Task: estimate the DFT (PBEsol) result for Ti substituting for Ru at the Σ5 (210)[001] symmetric tilt grain boundary in CsCl-type RuAl (0.84 solute atoms per nm²) (remark: not checked against measurements).
Answer: segregation energy at the most favourable site relative to the corresponding bulk RuAl site, negative if bound -1.91 eV